First-principles data

When NiNb2O6 (columbite-type orthorhombic, Pbcn) is measured, the band gap is 2.2 eV. NiNb2O6 (space group C2/m) was studied in r2SCAN meta-GGA, where its calculated energy gap equals 2.21 eV.
RbAgO2 (space group Cmcm) was studied in r2SCAN meta-GGA, where its calculated energy gap equals 1.47 eV.